DFT results

We ran HSE06, on the structure from rev-vdW-DF2, of the electrons alone on Pt3BrCl5 [C2] and found that its n (HSE06) is 2.096 and its HSE06 birefringence is 0.628.
We ran DFT (PBE) on LaPdPb [P-62m] and found that its ΔHf is -0.8 eV atom⁻¹.
We ran DFT (r2SCAN) on RhGe3P3 [R3m] and found that its atomic volume is 18 Å³ per atom.
We ran DFT (r2SCAN) on magnesium niobium sulfide (MgNb3S6) [R-3] and found that its mass density is 4.31 g cm⁻³, its cohesive energy of the solid is 5.14 eV atom⁻¹ and its Fermi-level density of states is 0.452 per eV per atom.
We ran DFT (r2SCAN) on Cs2GdInO4 [P21] and found that its calculated energy gap is 3.2 eV.
When FeRhGe [Pnma] is calculated with DFT (PBE), the magnetic moment per atom is 0.0 μB per atom.
We ran hybrid DFT (HSE06) on lanthanum magnesium antimonide (LaMg3Sb3) [P63/mmc] and found that its calculated lowest direct bandgap is 1.65 eV.
When strontium molybdenum oxide (Sr3MoO6) [P21/c] is calculated with DFT (r2SCAN), the magnetic moment per atom is 0.0 μB per atom.